{"formula": "RuAsSe", "sg": "P21/c", "case": "(001) surface, 11.3 Å film", "xc": "TASK", "remark": "doubtful", "workfunction [eV]": 4.67}
{"formula": "TiTaMoRh", "sg": "F-43m", "xc": "optB86b-vdW", "remark": "doubtful: it includes the strain energy of another functional's geometry", "formation energy per atom [eV/atom]": -0.47}
{"formula": "Sc2Ni2O7", "sg": "Fd-3m", "case": "Co substituting for Ni, 1 in 8", "xc": "DFT-PBEsol", "substitution energy [eV]": -0.47}
{"formula": "MnCoAl12", "sg": "Amm2", "xc": "DFT-PBEsol", "near-Fermi-level density of states (DOS, window half-width ≈ 0.4 eV) [states/eV per atom]": 0.347}
{"formula": "Mg₂Ir₃Zn₃(010) surface", "sg": "Amm2", "case": "17.8 Å slab", "xc": "hybrid DFT (HSE06)", "workfunction [eV]": 4.56}
{"formula": "HfWS₄", "sg": "P2₁", "xc": "DFT-PBEsol", "B0 [GPa]": 87}
{"formula": "Ga₂Al₄P₃As₃", "sg": "Pmm2", "xc": "DFT (LDA)", "theoretical largest gap near EF [eV]": 1.305, "theoretical occupied-unoccupied gap [eV]": 1.305}
{"formula": "CaPdNiAl₅", "sg": "Imm2", "xc": "DFT (LDA)", "near-Fermi-level density of states (DOS, window half-width ≈ 0.4 eV) [states/eV per atom]": 0.351}
{"formula": "ordered CdS₀.₃₇₅Se₀.₃₇₅Te₀.₂₅", "sg": "Pm", "case": "neutral S on the Te site (site 2 of 2), 32-atom simulation cell", "xc": "hybrid DFT (HSE06)", "average outward displacement of the defect's nearest neighbors [Å]": -0.218, "largest displacement of a host atom [Å]": 0.233}
{"formula": "RhPt₈Al₂(001) surface", "sg": "C2/m", "case": "11.8 Å slab", "xc": "DFT (r2SCAN)", "γ_surf [J m⁻²]": 1.89}
{"formula": "TiSnTe₄", "sg": "I-4", "case": "Sn-site Sb, site fraction 1/5", "xc": "DFT (LDA)", "remark": "doubtful: it includes the strain energy of another functional's geometry", "substitution energy [eV]": 0.58}
{"formula": "Pd(311) surface", "case": "10.5 Å slab", "xc": "DFT (LDA)", "near-Fermi-level density of states (DOS, window half-width ≈ 0.2 eV) [states/eV per atom]": 2.240}
{"formula": "USeO₅", "sg": "P2₁/m", "xc": "r2SCAN+D3(BJ)", "remark": "doubtful", "electron effective mass [m_0]": 8.03}
{"formula": "K₂TeBr₄", "sg": "I4/mmm", "xc": "PBEsol+D3", "modulus of rigidity (Hill average) [GPa]": 7.15, "Hill Young's modulus EH [GPa]": 18.23, "C11 [GPa]": 37.40, "C12 [GPa]": 9.37, "C13 [GPa]": 5.08, "C33 [GPa]": 17.16}
{"formula": "Y₂ScRh₃(101) surface", "sg": "P4/mmm", "case": "9.4 Å slab", "xc": "DFT-PBEsol", "remark": "doubtful", "near-Fermi-level density of states (DOS, window half-width ≈ 0.2 eV) [states/eV per atom]": 0.539}
{"formula": "La6CoZn2", "sg": "P-62m", "case": "Cu substituting for Zn, 1 in 6", "xc": "WC", "near-Fermi-level density of states (DOS, window half-width ≈ 0.4 eV) [states/eV per atom]": 1.223}
{"formula": "ordered InP₀.₅As₀.₅(100) surface", "sg": "Pmn2₁", "case": "4.2 Å slab", "xc": "DFT-PBEsol", "electron affinity χ [eV]": 3.63}
{"formula": "BaGeP₂(110) surface", "sg": "I-42d", "case": "15.2 Å slab", "xc": "DFT (r2SCAN)", "theoretical lowest direct bandgap [eV]": 1.521}
{"formula": "Pt₂Si", "sg": "I4/mmm", "case": "Si-site Mn, site fraction 1/8", "xc": "MACE-MPA-0 (machine-learned potential)", "remark": "doubtful: the cell's symmetry or starting geometry may have kept it from a lower structure", "substitution energy [eV]": 1.72}
{"formula": "Gd₂Co₂B₃C", "sg": "P1", "xc": "hybrid DFT (HSE06)", "net spin moment [μB/atom]": 2.06}
{"formula": "Mg₃PtPd", "case": "(001) film, thickness ≈ 9 Å, indexed as {110} in the underlying tetragonal cell, Zn substituted for the outermost Mg", "xc": "DFT (r2SCAN)", "workfunction [eV]": 4.63}
{"formula": "LiLaGe2", "sg": "Pnma", "xc": "DFT-PBEsol", "near-Fermi-level density of states (DOS, window half-width ≈ 0.4 eV) [states/eV per atom]": 0.291}
{"formula": "TaNb2CN2", "sg": "P-6m2", "xc": "hybrid DFT (HSE06)", "near-Fermi-level density of states (DOS, window half-width ≈ 0.4 eV) [states/eV per atom]": 0.271}
{"formula": "Cd2OSe", "sg": "Cmc21", "case": "(100) surface, 3.7 Å film", "xc": "r2SCAN+D3(BJ)-ATM", "remark": "doubtful: it includes the strain energy of another functional's geometry", "γ_surf [J m⁻²]": 0.47}